Computed values

- thermal ALD of Cu on the Cu(111) surface from alternating pulses of [CuI]3 and Si2H6, doses: 10 Pa for 2 s then 100 Pa for 10 s, with 5 s purges: a mean-field microkinetic model on RPBE//rev-vdW-DF2 (worse than guessing on published processes) (remark: this model missed its lab check; growth may be false or begin too cold, as the functionals may put it too far downhill; no growth of Cu, with solid Cu15Si4 favoured) net Cu growth per cycle (100 °C) 0.00 atoms/nm², net Cu growth per cycle (200 °C) 0.035 atoms/nm²